{"formula": "amorphous multicomponent oxide with In, Ga and Zn cations in a mole ratio of 2:3:1", "case": "O atom (bonded to 3 In and 1 Zn at 2.03 to 2.34 Å), defect-free, quenched sample 7", "xc": "LAK on r²SCAN geometries", "remark": "such values missed their lab check; a learned potential made the glass", "NQCC C_Q for ¹⁷O [MHz]": 2.91}
{"formula": "amorphous In-Ga oxide (In:Ga = 1:2)", "case": "O atom (bonded to 1 In and 3 Ga; 2.82 Å from the defect) at an O vacancy holding two H (charge +2; as one H on metal and a hydroxyl; the missing O was bonded to 2 In and 1 Ga; nearest metals Ga at 1.9 Å, In at 2.7 Å, Ga at 3.0 Å, Ga at 3.2 Å and In at 3.4 Å)", "xc": "LAK on r²SCAN geometries", "remark": "such values missed their lab check; a learned potential made the glass", "NQCC C_Q for ¹⁷O [MHz]": -1.97}
{"formula": "amorphous In-Ga-Zn oxide (In:Ga:Zn = 1:1:2)", "case": "O atom (bonded to 1 In, 1 Ga and 2 Zn; 3.03 Å from the defect) at an O vacancy (charge +2; the missing O was bonded to 4 In; nearest metals In at 2.3 Å, In at 2.4 Å, In at 2.4 Å, Zn at 2.8 Å and In at 3.3 Å)", "xc": "HSE06 on r²SCAN geometries", "remark": "such values missed their lab check; a learned potential made the glass; includes a lasting rearrangement of the glass", "NQCC C_Q for ¹⁷O [MHz]": -3.34}
{"formula": "amorphous ternary oxide containing gallium and zinc in a mole ratio of 1 to 1", "case": "O atom (bonded to 2 Ga and 2 Zn; to 1 Ga and 2 Zn without the defect; 3.30 Å from the defect) at interstitial H (charge -1; as a hydroxyl; nearest metals Zn at 2.2 Å, Zn at 2.3 Å, Ga at 2.4 Å, Ga at 2.5 Å and Zn at 2.6 Å)", "xc": "HSE06 on r²SCAN geometries", "remark": "such values missed their lab check; a learned potential made the glass; metals trap two of the electrons; includes a lasting rearrangement of the glass", "NQCC C_Q for ¹⁷O [MHz]": -1.96}
{"formula": "amorphous ternary oxide containing indium and zinc in a mole ratio of 1 to 1", "case": "O atom (bonded to 4 Zn; 2.00 Å from the defect) at an O vacancy (charge +2; the missing O was bonded to 1 In and 2 Zn; nearest metals Zn at 2.0 Å, Zn at 2.1 Å, In at 2.2 Å, Zn at 3.4 Å and Zn at 3.6 Å)", "xc": "LAK on r²SCAN geometries", "remark": "such values missed their lab check; a learned potential made the glass", "NQCC C_Q for ¹⁷O [MHz]": 0.69}
{"formula": "amorphous Ga-Zn oxide (Ga:Zn = 1:5)", "case": "O atom (bonded to 1 Ga and 3 Zn; 3.73 Å from the defect) at an O vacancy with one H 2.6 Å away (charge -1; as H on metal; the missing O was bonded to 1 Ga and 2 Zn; the metals nearest to the vacant site are Zn at 1.4 Å, Zn at 1.5 Å, Zn at 1.8 Å, Ga at 2.5 Å and Zn at 2.9 Å)", "xc": "DFT (r2SCAN)", "remark": "such values missed their lab check; a learned potential made the glass; it may ionize in a larger cell; metals trap two of the electrons, and in HSE06 such forms are almost never as stable as charge +1", "NQCC C_Q for ¹⁷O [MHz]": 3.00, "EFG asymmetry parameter η": 0.65}
{"formula": "amorphous In-Ga-Zn oxide (In:Ga:Zn = 4:1:1)", "case": "O atom (bonded to 4 In at 2.11 to 2.54 Å), defect-free, quenched sample 5", "xc": "LAK on r²SCAN geometries", "remark": "such values missed their lab check; a learned potential made the glass", "NQCC C_Q for ¹⁷O [MHz]": 3.09}
{"formula": "amorphous In-Zn oxide (In:Zn = 2:1)", "case": "O atom (bonded to 2 In and 2 Zn; 2.92 Å from the defect) at an O vacancy (charge 0; the missing O was bonded to 1 In and 2 Zn; nearest metals Zn at 1.7 Å, In at 1.8 Å, Zn at 2.4 Å, In at 3.5 Å and In at 3.5 Å)", "xc": "HSE06 on r²SCAN geometries", "remark": "such values missed their lab check; a learned potential made the glass; includes a lasting rearrangement of the glass", "NQCC C_Q for ¹⁷O [MHz]": 3.39}
{"formula": "amorphous In-Ga-Zn oxide (In:Ga:Zn = 2:1:3)", "case": "O atom (bonded to 3 In and 1 Zn; 3.11 Å from the defect) at an O vacancy (charge +2; the missing O was bonded to 2 In and 1 Zn; nearest metals Zn at 2.1 Å, In at 2.4 Å, In at 2.8 Å, Zn at 3.1 Å and Zn at 3.1 Å)", "xc": "LAK on r²SCAN geometries", "remark": "such values missed their lab check; a learned potential made the glass; includes a lasting rearrangement of the glass", "NQCC C_Q for ¹⁷O [MHz]": 1.95}
{"formula": "amorphous multicomponent oxide with In, Ga and Zn cations in a mole ratio of 1:3:6", "case": "O atom (bonded to 1 Ga and 3 Zn at 1.82 to 2.04 Å), defect-free, quenched sample 6", "xc": "LAK on r²SCAN geometries", "remark": "such values missed their lab check; a learned potential made the glass", "NQCC C_Q for ¹⁷O [MHz]": -3.00}
{"formula": "amorphous ternary oxide containing gallium and zinc in a mole ratio of 2 to 1", "case": "O atom (neighbours Ga at 1.83 Å (which has 4 O), Zn at 1.89 Å (4 O), Zn at 1.90 Å (4 O); 2.83 Å from the defect) at an O vacancy holding one H (charge +1; as H on metal; the missing O was bonded to 2 Ga and 1 Zn; nearest metals Ga at 1.7 Å, Zn at 3.0 Å, Ga at 3.0 Å, Ga at 3.2 Å and Ga at 3.5 Å)", "xc": "DFT (r2SCAN)", "remark": "such values missed their lab check; a learned potential made the glass; includes a lasting rearrangement of the glass", "NQCC C_Q for ¹⁷O [MHz]": 3.45, "EFG asymmetry parameter η": 0.85}
{"formula": "amorphous ternary oxide containing gallium and zinc in a mole ratio of 1 to 2", "case": "O atom (bonded to 1 Ga and 2 Zn; 3.36 Å from the defect) at an O vacancy with one H 3.9 Å away (charge -1; as H on metal; the missing O was bonded to 4 Zn; the metals nearest to the vacant site are Zn at 1.6 Å, Zn at 1.8 Å, Zn at 1.9 Å, Zn at 2.1 Å and Zn at 2.9 Å)", "xc": "DFT (r2SCAN)", "remark": "such values missed their lab check; a learned potential made the glass; it may ionize in a larger cell; metals trap two of the electrons, and in HSE06 such forms are almost never as stable as charge +1", "NQCC C_Q for ¹⁷O [MHz]": 4.56, "EFG asymmetry parameter η": 0.31}